Simulation summary

According to DFT (PBEsol), a (100)-oriented film of PdAu₂Sn₆ (film thickness ~10 Å, plane indexed on the ordered lattice, Pb replacing the outermost Sn atoms) (remark: doubtful) has a near-Fermi-level density of states (DOS, window half-width ≈ 0.2 eV) of 0.528 states/eV per atom.